Within HSE06, Cu10 In1 Pb1 [Pmmm] (remark: doubtful: it includes the strain energy of another functional's geometry) is found to have a formation energy of 0.06 eV/atom.
Within r2SCAN+D4, Au2 In1 Sb1 [Amm2] (remark: doubtful: it includes the strain energy of another functional's geometry) is found to have a formation energy of -0.12 eV/atom.
Hf1 Pt3 Zr2 [Immm] was studied in PBEsol, where its formation energy equals -1.06 eV/atom.
Bi2 Nb1 O8 Ta1 [P-1] (m/n superlattice, m = 2, n = 2) was studied in MACE-MPA-0 (machine-learned potential), where its formation energy equals -2.32 eV/atom.
FeIr2Co [P4/mmm] was studied in PBEsol, where its formation energy equals -0.02 eV/atom.
Hf1 Ir1 Si1 [Pnma] was studied in r²SCAN, where its formation energy equals -1.16 eV/atom.
Within PBEsol+D3(BJ), BaCdBiH [P4/nmm] is found to have a formation energy of -0.63 eV/atom.
Within HSE06, Bi1 Ni3 [Pm-3m] (remark: doubtful: it includes the strain energy of another functional's geometry) is found to have a formation energy of 0.15 eV/atom.
Within LDA, Mo1 Nb1 S8 Ta1 Zr1 [Cm] (m/n superlattice, m = 1, n = 1) (remark: doubtful: it includes the strain energy of another functional's geometry) is found to have a formation energy of -1.38 eV/atom.
Ag1 Sb1 Se1 [Pnma] was studied in r²SCAN, where its formation energy equals -0.13 eV/atom.
C2 Ga1 Ge1 Mn2 Zr2 [P3m1] (m/n superlattice, m = 2, n = 2) was studied in r²SCAN (remark: doubtful), where its formation energy equals -0.40 eV/atom.
Co2 Ir1 Mo4 Rh1 [P4/mmm] (m/n superlattice, m = 1, n = 1) was studied in r²SCAN, where its formation energy equals -0.03 eV/atom.
Co2 Cu1 [I4/mmm] was studied in OFR2 (remark: doubtful: it includes the strain energy of another functional's geometry), where its formation energy equals 0.11 eV/atom.
Within r²SCAN, Ba3 Ca4 Sn4 Sr1 [Pm] is found to have a formation energy of -0.82 eV/atom.
Within LDA, As2 Hg4 Sr1 [R-3m] (remark: doubtful: it includes the strain energy of another functional's geometry) is found to have a formation energy of -0.21 eV/atom.
RbAuC2 [P4/mmm] was studied in PBEsol+D3, where its formation energy equals 0.42 eV/atom.
Within r2SCAN+rVV10, Al1 Os4 [I4/m] (remark: doubtful: it includes the strain energy of another functional's geometry) is found to have a formation energy of 0.06 eV/atom.
Within PET-MAD-S 1.6 (machine-learned potential), Ba1 In4 P4 Sr3 [I4mm] is found to have a formation energy of -0.85 eV/atom.
Within mBEEF, Bi1 Sb1 Sc2 [P3m1] (m/n superlattice, m = 4, n = 4) (remark: doubtful: it includes the strain energy of another functional's geometry) is found to have a formation energy of -0.90 eV/atom.
Within r²SCAN, Ga2 S2 Se2 Zn1 [Cmm2] (m/n superlattice, m = 1, n = 1) is found to have a formation energy of -0.82 eV/atom.
Within r²SCAN, Al4 As1 Au3 Ba1 Sr1 [Pmm2] (m/n superlattice, m = 1, n = 1) is found to have a formation energy of -0.66 eV/atom.
Within RPA@r2SCAN, B1 Ga1 Hf2 [R3m] is found to have a formation energy of -0.41 eV/atom.
Ba4Mg3Cd [Im-3m] was studied in PET-OMat-S (machine-learned potential), where its formation energy equals -0.11 eV/atom.
Within PBEsol, Hf1 Si1 Ta1 [Ima2] is found to have a formation energy of -0.69 eV/atom.
Al1 Hf1 Ni1 Pd1 [F-43m] was studied in TM (remark: doubtful: it includes the strain energy of another functional's geometry), where its formation energy equals -0.66 eV/atom.
Within PBEsol, Ca1 Fe2 Ni3 [P6/mmm] is found to have a formation energy of -0.01 eV/atom.
Ba1 Ni1 Sn1 [C2/m] was studied in SevenNet-0 (machine-learned potential), where its formation energy equals -0.50 eV/atom.
Bi2 In1 Sr1 [P4/mmm] was studied in r2SCAN+D4, where its formation energy equals -0.49 eV/atom.
Ta2CoAgCu4 [P21/m] (2 + 2 superlattice) was studied in PBEsol, where its formation energy equals 0.07 eV/atom.
Al1 Br8 Cu2 In1 [C2] (m/n superlattice, m = 2, n = 2) was studied in r²SCAN, where its formation energy equals -1.01 eV/atom.
Within LDA, D019 WIr3 (remark: doubtful: it includes the strain energy of another functional's geometry) is found to have a formation energy of -0.34 eV/atom.
Al1 La1 Te2 [Pm] was studied in PET-OMAD-S (machine-learned potential), where its formation energy equals -1.00 eV/atom.